- missing O atom with Se added, near the boundary of amorphous Al$_2$O$_3$ on amorphous InGaZnO$_4$, depth in a-InGaZnO$_4$ = 0.2 Å, relative to interface 1: HSE06 hybrid DFT (remark: one site in one model; a lower structure may be missing; the passivant doesn't stay bonded at the defect; includes a wider rearrangement of the stack; an unsure charge correction; its depth differs with its charge; not checked against measurements) binding energy (positive if bound) relative to a free Se atom (Fermi level at the VBM of amorphous InGaZnO4) 8.24 eV